According to hybrid DFT (HSE06), Ti incorporated on the Si sublattice in beta-Si₃N₄ (P6₃/m, No. 176) (charge -1, spin 1/2, about Cs symmetry, nucleus: N with 2 Si at 1.67 Å and 1 Ti at 1.94 Å, 1.94 Å from the atom with the most spin) has a principal component of A(¹⁴N) with the smallest absolute value of -3.31 MHz, a principal component of A(¹⁴N) with the second-largest magnitude of -4.42 MHz, an A(¹⁴N) principal value (largest in magnitude) of -5.95 MHz and a core-polarization correction to the ¹⁴N Fermi-contact hyperfine coupling of 0.36 MHz.
At the hybrid DFT (HSE06) level, F on N's site next to a vacancy of Ga in wurtzite GaN (P63mc) (charge 0, spin 1/2, about C1 symmetry, nucleus: N with 4 Ga at 1.94 to 1.96 Å, 2.98 Å from the atom with the most spin) shows a principal component of A(¹⁴N) with the smallest absolute value of 2.61 MHz, a principal component of A(¹⁴N) with the second-largest magnitude of 2.62 MHz, an A(¹⁴N) principal value (largest in magnitude) of 8.40 MHz and a core-polarization correction to the ¹⁴N Fermi-contact hyperfine coupling of -1.80 MHz.
At the hybrid DFT (HSE06) level, a silicon–oxygen divacancy in N2 O1 Si2 (Cmc2₁, No. 36) (charge -1, spin 1/2, about C1 symmetry, nucleus: N with 2 Si at 1.69 Å, with the most spin) shows a principal component of A(¹⁴N) with the smallest absolute value of 12.9 MHz, a principal component of A(¹⁴N) with the second-largest magnitude of 14.1 MHz, an A(¹⁴N) principal value (largest in magnitude) of 123 MHz and a core-polarization correction to the ¹⁴N Fermi-contact hyperfine coupling of -35.8 MHz.
According to hybrid DFT (HSE06), P on Al's site in wurtzite AlN (P63mc) (charge +1, spin 1/2, about Cs symmetry, nucleus: N with 1 P at 1.75 Å and 3 Al at 1.93 to 1.98 Å, 1.75 Å from the atom with the most spin, mean of 2 alike) (remark: this charge is never the stable one) has a principal component of A(¹⁴N) with the smallest absolute value of 51.1 MHz, a principal component of A(¹⁴N) with the second-largest magnitude of 51.4 MHz, an A(¹⁴N) principal value (largest in magnitude) of 64.7 MHz and a core-polarization correction to the ¹⁴N Fermi-contact hyperfine coupling of -3.39 MHz.